Calculations on N2O adsorbed on the (0001) surface of Ru precovered with 1.9 chd per nm² (1.59 nm² cell, chd: 1,3-cyclohexadiene) with rev-vdW-DF2 yield a d(N_ads–Ru_surf), shortest of 2.00 Å, a d(O_ads–Ru_surf), shortest of 2.10 Å, a d_N–N of the adsorbed species of 1.37 Å and a N-O bond length of the adsorbed species of 1.39 Å.